Calculated properties

optB88-vdW run on Ge3Si11C2 in Cm finished: electronic density of states near the Fermi level (within about 0.4 eV) = 0.111 states/eV per atom
PBEsol+SOC run on LaLuTe6, two-dimensional crystal, biaxial strain ε∥ = +2.4% (remark: doubtful) finished: electronic density of states near the Fermi level (within about 0.4 eV) = 0.329 states/eV per atom